DFT results

- C10H14O2 in P21, No. 4: r2SCAN+rVV10 hole eff. mass (b direction) 11 m_0
- KCO2N5 in P21/c, No. 14: r²SCAN hole effective mass along a direction 12° from [10−1] 6.9 m_0, hole eff. mass (b direction) 11 m_0, hole effective mass along a direction 16° from [101] 28 m_0
- CrW2Se2S4 in R3m, No. 160: r2SCAN+rVV10 hole effective mass in the ab plane 0.73 m_0, effective mass of holes in the c direction 1.2 m_0
- NaClO4·2H2O in P-1: r2SCAN+rVV10 hole effective mass along a direction 24° from [1−10] 11 m_0, hole effective mass along a direction 10° from [11−1] 25 m_0, hole effective mass along a direction 18° from [1−11] 44 m_0
- RbSnCl2F in P21/m: r2SCAN+rVV10 hole eff. mass (b direction) 0.83 m_0, hole effective mass along a direction 12° from [10−1] 2.5 m_0, hole effective mass along a direction 13° from [101] 8.1 m_0
- CeTi2O5 in P-1, No. 2: r2SCAN+U hole effective mass mh* at 9° from [001] 8.0 m_0, hole effective mass mh* at 9° from the (100) normal 20 m_0
- Sr3O2(SO4) in Cmc21: r²SCAN effective mass of holes in the c direction 0.78 m_0
- FeIn(BO3)2 in R-3, No. 148: r2SCAN+U hole effective mass in the ab plane 1.6 m_0, effective mass of holes in the c direction 4.3 m_0
- Cs2LiVF6 in C2/m, No. 12: r2SCAN+U effective mass of holes in the c direction 6.8 m_0
- Rb3KRu2O8 in P-3m1, No. 164: r²SCAN hole effective mass in the ab plane 19 m_0, effective mass of holes in the c direction 44 m_0
- C10H9ClN4OS in P-1, No. 2: r2SCAN+rVV10 mh at 3° to [100] 6.0 m_0, hole effective mass mh* at 7° from the (001) normal 48 m_0
- RhSi3P2 in P1: r²SCAN hole effective mass mh* at 25° from the (100) normal 0.41 m_0, hole effective mass along a direction 6° from [10−1] 0.58 m_0, hole effective mass mh* at 6° from [010] 0.82 m_0
- KIrCl2F4 in P42/mcm, No. 132: r²SCAN hole effective mass in the ab plane 7.5 m_0
- Rb2TlNi2F7 in I4/mmm, No. 139: r2SCAN+U hole effective mass in the ab plane 1.3 m_0
- K2LiIrH6 in P-3m1: r²SCAN hole effective mass in the ab plane 50 m_0, effective mass of holes in the c direction 27 m_0
- CsNa2BSeS2 in Pmmn, No. 59: r2SCAN+rVV10 hole mass along the a-axis 0.74 m_0, effective mass of holes in the c direction 1.3 m_0, hole eff. mass (b direction) 34 m_0